Calculated properties

According to BEEF-vdW on rescaled rev-vdW-DF2 geometries, subsurface interstitial C in the TiN(100) slab (1.4 C atoms/nm², lowest-energy site 2.15–4.3 Å below the surface) (remark: the same calculation in rev-vdW-DF2 missed its lab check on pure metals; a host atom moved far off its site; reference state: run without spin, though it may be magnetic) has an energy with respect to surface-adsorbed C of 2.48 eV.